rev-vdW-DF2//r2SCAN+rVV10 predicts that the reaction MoOCl4 → MoOCl3* + Cl* at a full inhibitor layer of butylphosphonic acid (bound by BuPO3H2 → PC4H10O3* + ½ H2; 5.4 per nm²), less one molecule per cell, on clean W(110) (1.48 nm² cell) (remark: not checked against measurements; the inhibitors move aside, over an unknown barrier; the reference layer relaxed to a lower form) has a transition-state energy (relative to the separated reactants) of -1.22 eV.